| compound | symmetry | case | theory | remark | result |
|---|---|---|---|---|---|
| tetragonal AgBa₂Pt₃Sn₄ | No. 115 | - | MS-PBEl | - | near-Fermi-level density of states (DOS, window half-width ≈ 0.2 eV) 0.478 states/eV per atom |
| rhombohedral BIn₃P₄ | No. 166 | under 6 GPa | DFT-LDA | - | near-Fermi-level density of states (DOS, window half-width ≈ 0.2 eV) 0.412 states/eV per atom |
| tetragonal HgIn₂Pt₃ | No. 123 | under biaxial strain of +1.5% in the (001) plane | DFT (PBEsol) | - | near-Fermi-level density of states (DOS, window half-width ≈ 0.2 eV) 0.460 states/eV per atom; average in-plane stress (tensile positive) 0.725 GPa |
| Sc4Pt2PdNi | R-3m | - | SOGGA11 | - | near-Fermi-level density of states (DOS, window half-width ≈ 0.2 eV) 0.641 states/eV per atom |
| monoclinic AlS₂Sc₄Se | No. 10 | - | DFT-LDA | - | near-Fermi-level density of states (DOS, window half-width ≈ 0.2 eV) 0.453 states/eV per atom |
| tetragonal Co₂NiPtSi₂ | No. 115 | - | rSCAN | - | near-Fermi-level density of states (DOS, window half-width ≈ 0.2 eV) 0.537 states/eV per atom |
| cubic Co₂HfMg | No. 225 | - | DFT (PBEsol) | - | near-Fermi-level density of states (DOS, window half-width ≈ 0.2 eV) 0.370 states/eV per atom; average vF 3.391 10⁵ m/s; VRH shear modulus G 81.93 GPa; Young's modulus (Voigt–Reuss–Hill average) 208.6 GPa; elastic stiffness coefficient c11 254.7 GPa; elastic stiffness coefficient c12 102.7 GPa |
| Ti2Ag5 | I4/mmm | - | DFT (PBEsol) | - | near-Fermi-level density of states (DOS, window half-width ≈ 0.2 eV) 0.448 states/eV per atom |
| rhombohedral AuCuO₂ | No. 166 | - | DFT-LDA | - | near-Fermi-level density of states (DOS, window half-width ≈ 0.2 eV) 0.489 states/eV per atom; average vF 3.326 10⁵ m/s |
| orthorhombic Cr₂N₅Nb₂Ta | No. 44 | under 5 GPa | HSE06 hybrid DFT | - | near-Fermi-level density of states (DOS, window half-width ≈ 0.2 eV) 0.285 states/eV per atom; spin polarization ratio near the Fermi energy -12.82 %; largest on-site spin moment 2.542 Bohr magnetons |
| In3Te2 | R-3m | - | TASK | - | near-Fermi-level density of states (DOS, window half-width ≈ 0.2 eV) 0.290 states/eV per atom |
| tetragonal InSb₂Zn₂ | No. 139 | under biaxial strain of -2.4% in the (110) plane | DFT (PBEsol) | - | near-Fermi-level density of states (DOS, window half-width ≈ 0.2 eV) 0.368 states/eV per atom; energy difference ΔE with respect to the unstrained lattice 4.267 meV/atom; average in-plane stress (tensile positive) -1.237 GPa |
| rhombohedral Se₂Ti | No. 166 | under 4 GPa | DFT-LDA | - | near-Fermi-level density of states (DOS, window half-width ≈ 0.2 eV) 0.361 states/eV per atom; average vF 4.355 10⁵ m/s |
| tetragonal AuNiSi₂Zr | No. 119 | same cell size and shape as ZrNiCuSi₂ | AM05 | - | near-Fermi-level density of states (DOS, window half-width ≈ 0.2 eV) 0.332 states/eV per atom |
| cubic V | No. 229 | under biaxial strain of +1% in the (111) plane | HSE06 hybrid DFT | - | near-Fermi-level density of states (DOS, window half-width ≈ 0.2 eV) 1.205 states/eV per atom; average vF 5.503 10⁵ m/s; energy difference ΔE with respect to the unstrained lattice -4.280 meV/atom; average in-plane stress (tensile positive) -7.672 GPa |
| PtTa2Te6 | C2/m | at 0.5 GPa | HSE06+D3(BJ) | - | near-Fermi-level density of states (DOS, window half-width ≈ 0.2 eV) 0.309 states/eV per atom |
| tetragonal Co₄Ti₃ | No. 139 | - | r2SCAN meta-GGA | - | near-Fermi-level density of states (DOS, window half-width ≈ 0.2 eV) 0.566 states/eV per atom; largest on-site spin moment 1.687 Bohr magnetons |
| Ti2SnS3Se3 | P3m1 | - | DFT-LDA | - | near-Fermi-level density of states (DOS, window half-width ≈ 0.2 eV) 0.191 states/eV per atom |
| tetragonal C₄CoFeMn₂ | No. 82 | uniaxial ε_[001] = -3.6%, ε⊥ = 0 | DFT (PBEsol) | - | near-Fermi-level density of states (DOS, window half-width ≈ 0.2 eV) 0.437 states/eV per atom; spin polarization ratio near the Fermi energy -89.73 %; largest on-site spin moment 0.608 Bohr magnetons; axial stress under uniaxial loading (tensile positive) -13.05 GPa |
| tetragonal S | No. 92 | under 4 GPa | MVS | doubtful | near-Fermi-level density of states (DOS, window half-width ≈ 0.2 eV) 0.436 states/eV per atom |
| orthorhombic CrRu₃ | No. 25 | - | revTPSS | - | near-Fermi-level density of states (DOS, window half-width ≈ 0.2 eV) 0.995 states/eV per atom; average vF 3.838 10⁵ m/s |
| In2S2Te | Immm | - | rSCAN | - | near-Fermi-level density of states (DOS, window half-width ≈ 0.2 eV) 0.220 states/eV per atom |
| tetragonal Cu₂FN | No. 141 | - | DFT-LDA | - | near-Fermi-level density of states (DOS, window half-width ≈ 0.2 eV) 0.796 states/eV per atom |
| tetragonal Ga₄SnSr₂Zn₃ | No. 115 | - | r2SCAN meta-GGA | - | near-Fermi-level density of states (DOS, window half-width ≈ 0.2 eV) 0.324 states/eV per atom |